Calculated properties

| crystal | system | functional | remark | d_min(C–O) [angstrom] | longest C-O bond distance [angstrom] | r(C-C) [angstrom] | Δz above the uppermost heavy atom of the adsorbate-free surface [angstrom] |
|---|---|---|---|---|---|---|---|
| dried amorphous SiO2, with strained, exposed Si and 1.4 free OH per nm² | C atom (bonded to 2 O and C) of intact adsorbed acetic acid, coverage 0.69 per nm² | r2SCAN+rVV10 | one small patch, and a learned potential made the glass; the surface is metastable, as it has a lower form; at best metastable, as a reacted form is lower | 1.27 | 1.28 | 1.48 | 0.8 |